Computed values

According to PBE, Zr2Ge2PI (P4mm, No. 99) has a V/N of 21.0 A^3/atom.

According to PET-OMat-S (machine-learned potential), Fe4CoNi3 (P4mm, No. 99) (+1.2% biaxial strain in the (100) plane) has a V/N of 11.4 A^3/atom.